First-principles data

With AM05, we obtain for ZnLiN (space group P4/nmm, no. 129) (remark: doubtful: it includes the strain energy of another functional's geometry) an energy relative to the F-43m order of 81.58 meV/atom. Calculations on GaCuSi (space group P-43m, no. 215) with PBE (remark: doubtful) yield an energy relative to the F-43m order of -14.21 meV/atom. Calculations on BiPtLu (space group P4_2/mmc, no. 131) with PBE (remark: doubtful: it includes the strain energy of another functional's geometry) yield an energy relative to the F-43m order of 273.0 meV/atom. With PBE, we obtain for SnHfSrBaO6 (space group P4_2/mmc, no. 131) (remark: doubtful: it includes the strain energy of another functional's geometry) an energy relative to the F-43m order of 7.193 meV/atom. With LDA, we obtain for AuLiSb (space group P4_222, no. 93) (remark: doubtful: it includes the strain energy of another functional's geometry) an energy relative to the F-43m order of 103.7 meV/atom. Calculations on ordered Ba0.5Sr0.5Hf0.5Zr0.5O3 (space group P4/nmm, no. 129) with HSE06 (remark: doubtful: it includes the strain energy of another functional's geometry) yield an energy relative to the F-43m order of 0.244 meV/atom. With PET-OMat-S (machine-learned potential), we obtain for ordered In0.5Al0.5Sb (space group P-4m2, no. 115) an energy relative to the F-43m order of -6.401 meV/atom. Calculations on ZrNF (space group P4/nmm, no. 129) with PBEsol yield an energy relative to the F-43m order of -142.4 meV/atom. With PBE, we obtain for NaAgO (space group P-43m) (remark: doubtful: it includes the strain energy of another functional's geometry) an energy relative to the F-43m order of -16.72 meV/atom. With LAK, we obtain for KSrHfBiO6 (space group P4/nmm) (remark: doubtful: it includes the strain energy of another functional's geometry) an energy relative to the F-43m order of 31.96 meV/atom. Calculations on SnRbCsI6 (space group P4/nmm, no. 129) with PBEsol yield an energy relative to the F-43m order of -0.393 meV/atom. Calculations on ZnAuNiPd (space group P4/nmm, no. 129) with PET-OMat-S (machine-learned potential) yield an energy relative to the F-43m order of 3.679 meV/atom.